Simulation summary

DFT (PBEsol) predicts that monoclinic TlLi2AsSe3S (Cm) has a heat of formation of -0.57 eV atom⁻¹. DFT (PBEsol) predicts that the (010) surface of Sr2SiO4 (Fddd) (12.7 Å film) has an ionization potential of 4.93 eV. r2SCAN meta-GGA gives the (11-20) surface of KN3 (R-3m) (8.3 Å film) a surface energy γ of 0.18 J/m². HSE06 hybrid DFT predicts that a neutral Y vacancy in Mg3YZn3 (P63/m) (28-atom cell, from the pure elements) (remark: doubtful: it includes the strain energy of another functional's geometry) has a ΔE$_f$ of 2.03 eV. r2SCAN+D3(BJ) gives the (11-20) surface of LaRuSbO6 (P312) (10.5 Å film) (remark: doubtful: it includes the strain energy of another functional's geometry) a surface energy γ of 1.46 J/m². r2SCAN meta-GGA gives CaPdGa$_2$Ge(100) surface (I4mm) (8.2 Å film) a work function Φ of 3.92 eV. r2SCAN meta-GGA predicts that a barium substitutional on europium (Ba$_\text{Eu}$) in EuFe$_2$Si$_2$ (I4/mmm) (1 in 5) (remark: doubtful) has a DOS within ~0.4 eV of E$_F$ of 1.303 states/eV per atom, a spin polarisation in the vicinity of the Fermi level of 55.05 %, a net spin magnetic moment per cell of 43.5 Bohr magnetons and a highest spin magnetic moment among all atomic sites of 6.731 Bohr magnetons. PET-OMAD-S (machine-learned potential) gives Sc3RuPt2 (P4/mmm) a heat of formation of -1.03 eV atom⁻¹.